Computed values

the (0 0 1) CaTm₂Ru₂ surface [I4/mmm, tetragonal] was studied in r2SCAN, where its surface energy equals 0.65 J/m².